Computed values

r2SCAN+U run on In2GaVO6 in R3 finished: conduction-band effective mass parallel to the ab plane = 0.31 m_0, electron effective mass m_e* along the c direction = 0.43 m_0
DFT (r2SCAN) run on Na3UV2S6 in C2/m finished: electron mass parallel to the a-axis = 3.1 m_0, effective electron mass in the b direction = 4.3 m_0, conduction-band effective mass normal to the (001) plane = 8.6 m_0